Computed values

1. Cu2SnP (No. 59): DFT-r2SCAN states at the Fermi level per eV per atom of its element (Cu 3d) 0.17, states at the Fermi level per eV per atom of its element (Sn 5s) 0.13, states at the Fermi level per eV per atom of its element (Sn 5p) 0.41, states at the Fermi level per eV per atom of its element (P 3p) 0.60
2. Sr2La4Sb3N2 (I4/mmm): r2SCAN+rVV10 states at the Fermi level per eV per atom of its element (Sr 4d) 0.059, states at the Fermi level per eV per atom of its element (La 5d) 0.54, states at the Fermi level per eV per atom of its element (La 4f) 0.044, states at the Fermi level per eV per atom of its element (Sb 5s) 0.002, states at the Fermi level per eV per atom of its element (Sb 5p) 0.086, states at the Fermi level per eV per atom of its element (N 2p) 0.029
3. YPd3 (No. 139): DFT-r2SCAN states at the Fermi level per eV per atom of its element (Y 4d) 0.58, states at the Fermi level per eV per atom of its element (Pd 4d) 0.18
4. TiMn3 (No. 12): DFT-r2SCAN states at the Fermi level per eV per atom of its element (Ti 3d) 0.72, states at the Fermi level per eV per atom of its element (Mn 3d) 0.44
5. Ce3Ag4Ge4 (No. 71): DFT-r2SCAN states at the Fermi level per eV per atom of its element (Ce 5d) 0.43, states at the Fermi level per eV per atom of its element (Ce 4f) 0.68, states at the Fermi level per eV per atom of its element (Ag 4d) 0.061, states at the Fermi level per eV per atom of its element (Ge 4s) 0.014, states at the Fermi level per eV per atom of its element (Ge 4p) 0.25
6. V4CrAl (C2/m): DFT-r2SCAN states at the Fermi level per eV per atom of its element (V 3d) 0.74, states at the Fermi level per eV per atom of its element (Cr 3d) 0.73, states at the Fermi level per eV per atom of its element (Al 3p) 0.19
7. La3Sb2As (No. 71): r2SCAN+rVV10 states at the Fermi level per eV per atom of its element (La 5d) 0.059, states at the Fermi level per eV per atom of its element (La 4f) 0.015, states at the Fermi level per eV per atom of its element (Sb 5s) 0.00, states at the Fermi level per eV per atom of its element (Sb 5p) 0.066, states at the Fermi level per eV per atom of its element (As 4s) 0.00, states at the Fermi level per eV per atom of its element (As 4p) 0.037
8. CaFeIrC2 (No. 8): DFT-r2SCAN states at the Fermi level per eV per atom of its element (Ca 3d) 0.11, states at the Fermi level per eV per atom of its element (Fe 3d) 0.43, states at the Fermi level per eV per atom of its element (Ir 5d) 0.20, states at the Fermi level per eV per atom of its element (C 2p) 0.14